clean Si(100)-p(2×2) surface with asymmetric dimers, surface Si atom (bonded to H and 3 Si; 0.3 Å below the adsorbate-free surface's top heavy atom) beside reacted HF (split into F (on Si) and H (on Si)), adsorbate coverage of 0.85 per nm² by HSE06 ΔSCF on r²SCAN+rVV10 geometries (remark: other products may be lower) => Si 2p3/2 XPS binding energy referred to the vacuum level of the surface before adsorption and calibrated to a single measured peak 104.36 eV, ΔE_B(Si 2p3/2) relative to the substrate line 0.06 eV
bare (0001) face of beta-Si3N4, surface Si atom (bonded to 3 N, and to C of the adsorbate; 0.2 Å below the adsorbate-free surface's top heavy atom; one of 3 alike) beside reacted InMe3 (split into In (on N) and 3 × CH3 (on Si)), adsorbate coverage of 0.67 per nm² by r²SCAN ΔSCF on r²SCAN+rVV10 geometries (remark: its lab check passed, but had no case like this; the surface is metastable, as it has a lower form; other products may be lower) => Si 2p3/2 XPS binding energy referred to the vacuum level of the surface before adsorption and calibrated to a single measured peak 106.89 eV, ΔE_B(Si 2p3/2) relative to the substrate line 0.08 eV, Si 2p3/2 initial-state shift vs. the substrate line 0.05 eV, final-state contribution to the Si 2p3/2 core-level shift relative to the substrate peak 0.03 eV
uncovered (110) face of molybdenum, Si atom (in C2H6Si; bonded to 2 C, and to 3 Mo of the surface) of the adsorbed product of the step SiMe3* → SiMe2* + Me* (earlier: SiMe3(NMe2) dissociates at its bond to NMe2), adsorbate coverage of 0.89 per nm² by RPBE ΔSCF on r²SCAN+rVV10 geometries (remark: its lab check passed, but had no case like this; the product may have lower forms) => Si 2p3/2 binding energy (referenced to the Fermi level, calibrated to one measured line) 99.29 eV
amorphous SiO2 with 4.1 OH per nm², surface Si atom (bonded to 3 O, and to C of the adsorbate; 1.2 Å below the adsorbate-free surface's top heavy atom) beside reacted C2H4 (inserted into a surface Si-O bond), coverage 0.69 per nm² by r²SCAN ΔSCF on r²SCAN+rVV10 geometries (remark: its lab check passed, but had no case like this; one small patch, and a learned potential made the glass; the surface is metastable, as it has a lower form; other products may be lower) => Si 2p3/2 XPS binding energy referred to the vacuum level of the surface before adsorption and calibrated to a single measured peak 108.32 eV, ΔE_B(Si 2p3/2) relative to the substrate line -0.54 eV, Si 2p3/2 initial-state shift vs. the substrate line -0.56 eV, final-state contribution to the Si 2p3/2 core-level shift relative to the substrate peak 0.02 eV
non-crystalline InGaZnO4 carrying 6.9 OH per nm² of surface, Si atom (in C2H6Si; bonded to 2 C, and to 2 O of the surface) of the adsorbed product of the step O-H* + O-SiMe2(NMe2)* → (O)2SiMe2* + HNMe2 (earlier: SiMe2(NMe2)2 binds at O-H and loses NMe2 as HNMe2), adsorbate coverage of 0.86 per nm² by r²SCAN ΔSCF on r²SCAN+rVV10 geometries (remark: its lab check passed, but had no case like this; one small patch, and a learned potential made the glass; the surface is metastable, as it has a lower form; the product may have lower forms) => Si 2p3/2 XPS binding energy referred to the vacuum level of the surface before adsorption and calibrated to a single measured peak 105.56 eV
bare C54-TiSi2(001), surface Si atom (bonded to 2 Si and 4 Ti, and to Ga of the adsorbate; 0.1 Å below the adsorbate-free surface's top heavy atom) beside intact adsorbed GaMe3, coverage 0.64 per nm² by RPBE ΔSCF on r²SCAN+rVV10 geometries (remark: its lab check passed, but had no case like this; the thin slab distorts; the surface is metastable, as it has a lower form; at best metastable, as a reacted form is lower) => Si 2p3/2 binding energy (referenced to the Fermi level, calibrated to one measured line) 99.04 eV, ΔE_B(Si 2p3/2) relative to the substrate line -0.03 eV
Si0.5Ge0.5(100)-2×1 with 1 ML of H (one on every dimer atom), surface Si atom (bonded to Si and 2 Ge, and to Si of the adsorbate; 0.1 Å below the adsorbate-free surface's top heavy atom) beside the adsorbed product of the step Si-H* + SiH2Cl2 → Si-SiH2Cl* + HCl, adsorbate coverage of 0.82 per nm² by HSE06 ΔSCF on r²SCAN+rVV10 geometries (remark: its lab check passed, but had no case like this; one random arrangement of the alloy; the product may have lower forms) => Si 2p3/2 XPS binding energy referred to the vacuum level of the surface before adsorption and calibrated to a single measured peak 104.05 eV, ΔE_B(Si 2p3/2) relative to the substrate line 0.05 eV
clean (100) surface of TiN, Si atom (in C3H9Si; bonded to 3 C, and to N of the surface) of reacted SiMe3Cl (split into C3H9Si (on N and Ti) and Cl (on Ti)), adsorbate coverage of 0.86 per nm² by RPBE ΔSCF on r²SCAN+rVV10 geometries (remark: its lab check passed, but had no case like this; other products may be lower) => Si 2p3/2 binding energy (referenced to the Fermi level, calibrated to one measured line) 101.51 eV
CoSi2(111) (bare, Si-Co-Si termination), Si atom (in Cl2Si; bonded to 2 Cl, and to Co and Si of the surface) of reacted SiHCl3 (split into Cl2Si (on Co and Si), H (on Si) and Cl (on Co and Si)), adsorbate coverage of 0.91 per nm² by RPBE ΔSCF on r²SCAN+rVV10 geometries (remark: its lab check passed, but had no case like this; other products may be lower) => Si 2p3/2 binding energy (referenced to the Fermi level, calibrated to one measured line) 101.20 eV, ΔE_B(Si 2p3/2) relative to the substrate line 1.70 eV
p(2×2)-O/Ir(111) (0.25 ML, fcc hollow), Si atom (bonded to 3 N and H) of intact adsorbed SiH(NMe2)3, adsorbate coverage of 0.98 per nm² by RPBE ΔSCF on r²SCAN+rVV10 geometries (remark: its lab check passed, but had no case like this; at best metastable, as a reacted form is lower) => Si 2p3/2 binding energy (referenced to the Fermi level, calibrated to one measured line) 100.94 eV
Ru(0001), with a quarter layer of O in hcp hollows (2×2), Si atom (bonded to 2 H and 2 I, and to O of the surface) of intact adsorbed SiH2I2, coverage 0.99 per nm² by r²SCAN ΔSCF on r²SCAN+rVV10 geometries (remark: its lab check passed, but had no case like this; at best metastable, as a reacted form is lower) => Si 2p3/2 binding energy (referenced to the Fermi level, calibrated to one measured line) 100.58 eV
clean NiSi(010) (Pnma setting, b the shortest axis), surface Si atom (bonded to 4 Ni and Si, and to Cl and Mo of the adsorbate; 0.2 Å above the adsorbate-free surface's top heavy atom) beside intact adsorbed MoOCl4, adsorbate coverage of 0.89 per nm² by PBEsol ΔSCF on r²SCAN+rVV10 geometries (remark: its lab check passed, but had no case like this; the thin slab distorts; the surface is metastable, as it has a lower form; at best metastable, as a reacted form is lower) => Si 2p3/2 binding energy (referenced to the Fermi level, calibrated to one measured line) 99.95 eV, ΔE_B(Si 2p3/2) relative to the substrate line 0.19 eV
AlN(10-10) fully covered with Al-NH2 and N-H groups (one NH2 per top Al, one H per top N), Si atom (in C3H9Si; bonded to 3 C, and to N of the surface) of the adsorbed product of the step N-H* + SiMe3(NMe2) → N-SiMe3* + HNMe2, adsorbate coverage of 1.08 per nm² by r²SCAN ΔSCF on r²SCAN+rVV10 geometries (remark: its lab check passed, but had no case like this; the product may have lower forms) => Si 2p3/2 XPS binding energy referred to the vacuum level of the surface before adsorption and calibrated to a single measured peak 104.66 eV
gaseous tris(dimethylamino)(methyl)silane (SiMe(NMe2)3), Si atom (bonded to 3 N and C), gas phase, single molecule by HSE06 ΔSCF on r²SCAN+rVV10 geometries => E_B(Si 2p3/2) (E_vac = 0, calibrated to one experimental line) 106.08 eV, Si 2p3/2 CLS relative to Si coordinated to 4 H in an isolated SiH4 molecule -1.02 eV